First-principles data

With DFT (PBE), we obtain for Co4GeSi3 (R3) (remark: doubtful: it includes the strain energy of another functional's geometry) an energy of formation of -0.45 eV per atom.